Computed values

Calculations on a Ga atom (with a share of the trapped electrons; neighbours O at 1.88, 1.97, 1.97 and 2.19 Å; nearest metal Ga at 2.41 Å; 3.28 Å from the defect) at interstitial H (charge -1; as a hydroxyl; nearest metals Ga at 2.4 Å, Ga at 2.5 Å, Ga at 2.7 Å, Ga at 3.3 Å and Ga at 3.3 Å) in a-Ga2O3 with HSE06 ΔSCF on r2SCAN geometries (remark: not checked against measurements; a learned potential made the glass; metals trap two of the electrons; includes a lasting rearrangement of the glass; without the cell's charged background, about 0.2 eV higher per unit of positive charge) yield a core-level Ga 2p binding-energy shift (relative to its element's mean in the defect-free film) of -0.89 eV.